crystal & space group & case & functional & HSE06 limiting barrier height from GaAs at the most stable surface [eV] \\
\hline
CaLaNiTaO6 & Pc & (010) surface, against: GaAs & band alignment (HSE06, as a correction to r2SCAN+U) & 1.77 \\